1. hydroxylated α-cristobalite SiO₂(101) with 4.9 single silanols per nm², reaction O-H* + CoCp(CO)2 → O-Co(CO)2* + CpH (first ligand exchange), lateral cell area of 1.63 nm²: ωB97M-V//r2SCAN+rVV10 (remark: r2SCAN+rVV10 missed its lab check on barriers; a spin crossing wasn't calculated) activation barrier (from the adsorbed state) 1.84 eV, transition-state energy (relative to the separated reactants) 1.09 eV, reverse barrier (from the adsorbed products) 0.61 eV, overall barrier (largest rise from any state to a later one, desorption included) 1.84 eV